Q: What does DFT-PBE give for Sc2GaAlN4 (space group P3m1) (at 3 GPa)?
A: The a-axis lattice constant is 3.348 angstrom, the lattice constant c is 10.43 angstrom, the D_calc is 3.980 g/cm³, the mean nearest-neighbor separation is 1.968 angstrom and the average Sc-site bond length (4 nearest neighbors) is 2.061 angstrom.

Q: What does rSCAN give for tetragonal BaGa₂ZrO₆ (space group #123)?
A: The computed Eg (direct) is 2.570 eV.

Q: What does PBE0 give for orthorhombic ZrSi₂O₆ (space group #21)?
A: The computed Eg is 7.46 eV.

Task: estimate the DFT-PBEsol result for tetragonal BAlN₂ (space group #115).
Answer: εs 10.3